Within r²SCAN, MnRuFeAl (F-43m) (remark: not the ground state; doubtful) is found to have a stiffness matrix element C11 of 33.02 GPa, a stiffness matrix element C12 of 305.2 GPa and a stiffness matrix element C44 of -40.42 GPa.
Within HSE06+D3(BJ), ZrNbSn$_2$S$_8$ (Pm, No. 6) is found to have a D(E) averaged from about 0.4 eV below to about 0.4 eV above E$_F$ of 0.150 states/eV per atom.